Simulation summary

Q: What does r2SCAN give for an O atom (bonded to 1 In and 3 Ga at 1.86 to 2.62 Å) in amorphous InGaZnO₄ quenched at 270 K/ps (defect-free, quenched sample 4) (remark: such values missed their lab check; a learned potential made the glass; the sign means little, as η is near 1)?
A: The ¹⁷O quadrupolar coupling constant C_Q is -3.44 MHz and the EFG tensor asymmetry is 0.92.